Computed values

PBE0 gives the (Si_{Hf}–Ta_{Hf}) defect complex in monoclinic HfO2 a binding energy for (Si_{Hf}-Ta_{Hf})^{2+} from Si_{Hf}^{+} + Ta_{Hf}^{+} (positive means attraction) of 0.12 eV, a binding energy for (Si_{Hf}-Ta_{Hf})^{+} from Si_{Hf}^{0} + Ta_{Hf}^{+} (positive means attraction) of 0.39 eV, a binding energy for (Si_{Hf}-Ta_{Hf})^{0} from Si_{Hf}^{0} + Ta_{Hf}^{0} (positive means attraction) of 0.27 eV and a binding energy for (Si_{Hf}-Ta_{Hf})^{-} from Si_{Hf}^{-} + Ta_{Hf}^{0} (positive means attraction) of 0.20 eV. hybrid DFT (HSE06) gives the (Si_{Hf}–Sr_{Hf}) defect complex in HfZrO4 (space group Pc) (modeled as an ordered alloy) (remark: the host may rearrange around Si_Hf–Sr_Hf(0)) a binding energy for neutral defects (positive means attraction) of 1.69 eV. hybrid DFT (HSE06) predicts that B on Si's site next to a vacancy of Ge in zinc-blende SiGe (space group F-43m) (an ordered alloy) (remark: B_Si–v_Ge(-1) can rearrange into a lower defect; B_Si(-1) can rearrange into a lower defect; v_Ge(-1) can rearrange into a lower defect) has a binding energy for Fermi energy at mid-gap (positive means attraction) of 0.11 eV. hybrid DFT (HSE06) predicts that the (Li_{Ga}–Li_{i}) defect complex in GaN has a binding energy for Fermi energy at the valence band edge (positive means attraction) of 0.76 eV, a binding energy for Fermi energy at mid-gap (positive means attraction) of 1.76 eV, a binding energy for Fermi energy at the conduction band edge (positive means attraction) of 1.76 eV and a binding energy for neutral defects (positive means attraction) of 3.78 eV.